When a Cl6 Ho1 Na3(001) slab (P21/c) (NaCl termination above Cl, from the bulk band edges) is calculated with HSE (remark: 4f levels left out), the EA is 1.34 eV.